Calculated properties

According to r2SCAN, an O atom (bonded to 1 In, 1 Ga and 1 Zn; 3.59 Å from the defect) at an O vacancy (charge +2; the missing O was bonded to 1 In, 1 Ga and 1 Zn; nearest metals Ga at 1.8 Å, Zn at 1.8 Å, In at 2.2 Å, Zn at 2.8 Å and Zn at 3.3 Å) in a-InGaZnO4 at a low density of 5.53 g/cm³ (remark: such values missed their lab check; a learned potential made the glass) has a quadrupole coupling C_Q of ¹⁷O of -5.17 MHz and a field-gradient asymmetry η of 0.82.